Simulation summary

r2SCAN run on CoWP (space group Pnma), (001) surface, 13.4 Å film finished: work function φ = 4.33 eV
PBE run on ordered In0.5Al0.125Ga0.375P0.75As0.25 (space group Pm) finished: theoretical band gap Eg = 0.16 eV
PBEsol run on Ga2AlSbAs2 (11-20) surface (space group P3m1), 4.1-Å-thick slab finished: ionization potential = 5.23 eV
PET-MAD-S 1.6 (machine-learned potential) run on ordered In0.2Ga0.4Al0.4As (010) surface (space group Cm), 6.2-Å-thick slab finished: surface energy σ = 0.76 J m-2